Calculated properties

Calculations on a two-dimensional (2D) nanosheet of ZrReSe4 with r²SCAN yield a work function φ of 5.46 eV.
Calculations on the (001) Sn4S5 surface (I4/m) (5.5 Å thick film) with r²SCAN yield a work function φ of 4.77 eV.
With HISS, we obtain for the (100) Pb3Sn2SeTe4 surface (I4/mmm) (6.7 Å thick film) (remark: doubtful) a work function φ of 4.35 eV.
With HSE12s, we obtain for the (10-10) NiAs-type NbS surface (8.5 Å thick film) a work function φ of 4.17 eV.
With HSE12, we obtain for the (10-10) Mg3Y3AuCu2 surface (P-62m) (19.2 Å thick film) a work function φ of 3.07 eV.
Calculations on a sheet of Hf2SeTe3 (Pm) (2 layers) with LDA (remark: doubtful) yield a work function φ of 5.10 eV.
Calculations on the (110) ordered Ta2W0.5Mo0.5 surface (P4/mmm) (4.5 Å thick film) with HSE06 yield a work function φ of 4.70 eV.
With HSE06, we obtain for the (110) Sc5PtAu4 surface (P4/mmm) (7.1 Å thick film) a work function φ of 3.60 eV.
With optB86b-vdW, we obtain for the (11-20) CaPtGa surface (P-6m2) (10.7 Å thick film) a work function φ of 3.79 eV.
Calculations on the (100) CeTiGe surface (I4/mmm) (4.0 Å thick film) with r²SCAN (remark: doubtful) yield a work function φ of 3.00 eV.
Calculations on the (11-20) Hf2ZrNbN4 surface (R-3m) (7.9 Å thick film) with PBEsol yield a work function φ of 3.47 eV.
With r²SCAN, we obtain for the (100) surface of Pt3Pd7 (C2/m) (6.9 Å film) a work function φ of 4.84 eV.
Calculations on the (100) CeNi2Si2 surface (I4/mmm) (6.0 Å thick film) with PBEsol+SOC yield a work function φ of 3.85 eV.
Calculations on the (100) Y3Pt2Ni surface (P2_1/m) (10.9 Å thick film) with HSE06 yield a work function φ of 2.95 eV.
Calculations on a (010)-oriented film of V3W3Cr2 (thickness ≈ 8 Å, indexed as {110} in the underlying tetragonal cell, Nb substituted for the outermost V) with EV93 yield a work function φ of 4.18 eV.
Calculations on the (010) surface of Sc3Cu (Immm) (7.1 Å film) with PBEsol yield a work function φ of 3.54 eV.
Calculations on the (11-20) Ti4AlSiN2 surface (P-6m2) (7.4 Å thick film) with r2SCAN+D3(BJ) yield a work function φ of 3.39 eV.
With HSE06, we obtain for a neutral selenium vacancy (V_Se) (next to 2 Mo and 1 Nb) in a sheet of NbMoSe4 (simulation box of 36 atoms) a work function φ of 5.54 eV.
With PBEsol, we obtain for the (100) Ir3Pt surface (I4/mmm) (7.7 Å thick film) a work function φ of 5.73 eV.
Calculations on the (10-10) SrRh2 surface (P6_3/mmc) (4.7 Å thick film) with r²SCAN yield a work function φ of 2.48 eV.
Calculations on the (110) YAuAgIn surface (F-43m) (4.9 Å thick film) with PBEsol yield a work function φ of 3.90 eV.
Calculations on the (11-20) Hf3Ti2In3 surface (P6_3/mcm) (8.2 Å thick film) with r²SCAN yield a work function φ of 4.52 eV.
With TM, we obtain for a two-dimensional (2D) nanosheet of VSn2Se6 (R-3) (layer number N = 1) (remark: not the ground state; doubtful) a work function φ of 5.79 eV.
Calculations on the (100) Pd3In surface (Pmmn) (4.6 Å thick film) with mBEEF (remark: doubtful) yield a work function φ of 4.81 eV.
Calculations on the (100) surface of SrRuPF (P4/nmm) (14.0 Å film) with SG4 yield a work function φ of 3.42 eV.
With HSEsol, we obtain for a (101)-oriented film of Hf3Zn2In (t_film ≈ 12 Å, surface ∥ parent {301}_tet) a work function φ of 4.05 eV.
Calculations on a sheet of MnS5F (P1) (2 layers) with rVV10 (remark: doubtful) yield a work function φ of 5.60 eV.
With BEEF-vdW, we obtain for the (110) surface of TaRu2In (Fm-3m) (8.9 Å film) a work function φ of 4.60 eV.
With SG4, we obtain for a (101)-oriented film of Ta4FeRh (with a thickness of about 8 Å) a work function φ of 4.27 eV.
With HSE06, we obtain for the (110) surface of MgZr2Ti (P4/mmm) (6.4 Å film) a work function φ of 3.68 eV.
With r2SCAN+SOC, we obtain for the (110) surface of TiNb3 (Fm-3m) (13.8 Å film) a work function φ of 4.54 eV.
With HSE06, we obtain for the (110) surface of MnRhNiGa (F-43m) (8.3 Å film) a work function φ of 4.55 eV.